Q: What does GGA-PBEsol give for SrZrSi2O7 [C2] (-1% biaxial strain in the (001) plane)?
A: The static permittivity is 12.

Q: What does HSEsol give for trigonal InGaSTe [P3̄m1, no. 164]?
A: The calculated smallest direct gap is 0.468 eV.

Q: What does HSE06 give for Ge3PO4F3 [P1]?
A: The calculated smallest direct gap is 5.730 eV.

Task: estimate the GGA-PBEsol result for Ca2ThS4 [Cmmm] (-3% uniaxial strain along [001]).
Answer: energy relative to the unstrained cell 6.833 meV/atom and uniaxial stress, positive in tension -2.740 GPa

Task: estimate the r²SCAN result for tetragonal RbNa₂CuSe₂ [I4mm, no. 107].
Answer: onset of strong absorption (10 per μm) 3.468 eV, reflectance at 589 nm 12.95 %, refractive index at 589 nm 2.124, extinction coefficient at 589 nm 0.000, refractive index at 193 nm 1.344 and extinction coefficient at 193 nm 1.258

Task: estimate the WC result for orthorhombic CsRbO₂ [Imm2, no. 44].
Answer: calculated smallest direct gap 1.788 eV

Q: What does r2SCAN+D3(BJ)-ATM give for cubic In₄N₃P [P4̄3m, no. 215]?
A: The calculated band gap is 0.0 eV.

Q: What does GGA-PBEsol give for monoclinic Cu₂MgSnSSe₃ [Cm, no. 8] (at the lattice parameters of Cu₂CdSnSSe₃)?
A: The calculated band gap is 0.0 eV.

Task: estimate the HSEsol result for orthorhombic WTaGeSi₃ [Amm2, no. 38].
Answer: calculated band gap 0.0 eV

Q: What does r²SCAN give for cubic YRhTe [F4̄3m, no. 216]?
A: The calculated band gap is 0.6 eV.

Task: estimate the GGA-PBEsol result for monoclinic YAgSn₂S₄ [P2/m, no. 10] (+2% uniaxial strain parallel to [001]) (remark: doubtful).
Answer: mean electronic relative permittivity 13.83 and long-wavelength refractive index (mean over directions) 3.719

Q: What does SevenNet-0 (machine-learned potential) give for NaRbBi2S4 [C2]?
A: The energy of formation is -0.7 eV per atom.

Task: estimate the TASK result for Cd2Hg2SSe3 [P3m1].
Answer: mean electron mass 0.08 electron masses

Task: estimate the GGA-PBEsol result for orthorhombic calcium metagermanate perovskite (-0.75% (100) biaxial strain).
Answer: energy relative to the unstrained cell 1.347 meV/atom and mean in-plane stress, positive in tension -2.781 GPa

Q: What does r²SCAN give for rhombohedral FrOsF₆ [R3̄m, no. 166]?
A: The volume is 20 Å³ per atom.

Task: estimate the OFR2 result for orthorhombic MoNi₅ [Cmmm, no. 65].
Answer: density of states within about 0.2 eV of the Fermi level 0.921 states/eV per atom